Simulation summary

When an O atom (bonded to 2 In and 1 Ga; 2.90 Å from the defect) at an O vacancy holding one H (charge +1; as H on metal; the missing O was bonded to 2 In and 1 Zn; nearest metals Zn at 2.1 Å, In at 2.1 Å, In at 2.1 Å, Ga at 3.0 Å and Zn at 3.5 Å) in InGaZnO4 (amorphous, quench rate = 3 K/ps) is calculated with r2SCAN (remark: not checked against measurements; a learned potential made the glass; without the cell's charged background, about 0.2 eV higher per unit of positive charge; with the core hole its sign may differ), the initial-state O 1s binding-energy shift (relative to its element's mean in the defect-free film) is 0.17 eV and the initial-state O 1s binding-energy shift (relative to the same atom without the defect) is 0.37 eV.